Simulation summary

| Formula | Space group | System | Theory | Remark | Result |
|---|---|---|---|---|---|
| bare TiN(100) versus amorphous SiO2 with 4.1 OH per nm² | - | initial uptake of (1-ethyl-1,4-cyclohexadiene)(ethylbenzene)ruthenium after the inhibitor butanal (100 Pa; a layer with a one-molecule gap in each cell wherever it stays), precursor at 10 Pa | transition-state theory on optB88-vdW//r2SCAN+rVV10 (no better than guessing on published processes) | r2SCAN+rVV10 missed its lab check on sticking probabilities; first steps on ideal surfaces, not a film's selectivity; one patch of a glass that a learned potential made; the reference surface relaxed to a lower form; the slab has a lower form; this approach missed its lab check on selectivity; uptake on SiO2 is rough; uptake on TiN(100) is rough | log10 of the uptake rate on TiN(100) over that on SiO2 (150 °C) -27.5 |
| decomposition of adsorbed HF to F and H adatoms on the Si-terminated (10-11) face of hexagonal-phase MoSi<sub>2</sub> | - | - | rev-vdW-DF2 | - | F-H distance in the transition state (breaking bond) 1.13 Å; magnitude of the transition state's imaginary frequency (rigid slab) 620 cm-1; net Bader charge on the adsorbate in the transition state -0.37 e; zero-point correction to the forward barrier -0.11 eV |
| Hf<sub>0.5</sub>Zr<sub>0.5</sub>O<sub>2</sub> with the monoclinic P21/c structure, Sc acceptors on 6.25% of the cation sublattice, O-site vacancies (1.56%) providing charge compensation | - | clamped to the polar phase's (001) plane at +3% biaxial strain, in its own lowest orientation, one quasi-random Hf15Zr15Sc2O63 cell | DFT (PBEsol) | not checked against measurements | mean static permittivity (at fixed strain) 19.6; static permittivity normal to the film (at fixed strain, with its long axis in the film's plane and its twofold axis in the film's plane) 21.4; mean optical permittivity 5.07; lowest principal static permittivity (at fixed strain) 17.0; middle principal static permittivity (at fixed strain) 20.4; highest principal static permittivity (at fixed strain) 21.4 |
| gaseous Mo(allyl)(CO)⁺ | - | quintet, cation of: (allyl)(carbonyl)molybdenum | PBE0-D3(BJ)//ωB97X-D3(BJ) | a ground state's spin is unsure | electronic energy of the triplet relative to the quintet 0.03 eV |
| silicon | #227 | sulfur interstitial at the Lomer edge dislocation, Burgers vector 1/2⟨110⟩, line along ⟨110⟩, glide plane (001), core structure: 5/7 ring, one defect per 15.4 Å of line | HSE06 on r2SCAN geometries | the same calculation in r2SCAN missed its lab check; the crystal between the cell's cores is strongly sheared | binding energy to the dislocation (positive if they attract, charge 0) 2.80 eV |
| CHICO + O → CICO + OH reaction with all species adsorbed on Ru(0001) | - | - | RPBE//rev-vdW-DF2 | not checked against measurements | reaction energy (each species adsorbed separately) 3.41 eV |
| amorphous In-Ga oxide (In:Ga = 2:1) | - | O atom (neighbours Ga at 1.90 Å (which has 5 O), Ga at 1.91 Å (4 O), In at 2.25 Å (6 O), In at 2.43 Å (6 O); 3.97 Å from the defect) at an O vacancy (charge +2; the missing O was bonded to 1 In and 2 Ga; nearest metals Ga at 2.1 Å, In at 2.4 Å, Ga at 2.6 Å, In at 3.3 Å and In at 3.3 Å) | HSE06 ΔSCF on r2SCAN geometries | not checked against measurements; a learned potential made the glass; without the cell's charged background, about 0.2 eV higher per unit of positive charge | core-level O 1s binding-energy shift (relative to its element's mean in the defect-free film) 0.52 eV |
| AlSb | F-43m | inclusion of four hexagonally stacked layers on (111), both faces together | DFT (r2SCAN) | - | expansion normal to the fault 0.067 Å; step in an electron's potential energy across the fault (going towards the cation face) 0.012 eV |